r2SCAN+rVV10 predicts that the point defect V_In^0 in AsIn4Te3 in I4/mmm (In-rich) has a formation energy of 0.29 eV.
DFT-r2SCAN predicts that the point defect V_O^0 in LuO6TaTi in P21/c (O-rich) has a formation energy of 6.13 eV.
DFT-r2SCAN gives the point defect V_Al^0 in Al2GeTe in I-42d (Al-rich) a formation energy of 2.40 eV.
DFT-r2SCAN predicts that a neutral N vacancy in HfZr5N5 in C2/m (N-rich) has a formation energy of 3.69 eV.